Computed values

crystal & system & theory & remark & O 1s binding energy shift in the initial-state approximation, relative to the O mean in the pristine film [eV] & initial-state O 1s core-level binding energy shift relative to the same atom in the defect-free structure [eV] \\
\hline
amorphous InGaZnO$_{4}$ generated with a cooling rate of 270 K/ps & O atom (of a hydroxyl; neighbours Zn at 2.03 Å (which has 4 O), In at 2.21 Å (6 O), In at 2.62 Å (6 O); H at 0.978 Å; 0.98 Å from the defect) at an O vacancy holding two H (charge +2; as one H on metal and a hydroxyl; the missing O was bonded to 1 In, 1 Ga and 2 Zn; nearest metals Ga at 1.8 Å, Zn at 2.1 Å, In at 2.3 Å, Zn at 2.5 Å and Zn at 3.3 Å) & r²SCAN & not checked against measurements; a learned potential made the glass; without the cell's charged background, about 0.2 eV higher per unit of positive charge; with the core hole its sign may differ & 0.38 & 0.83 \\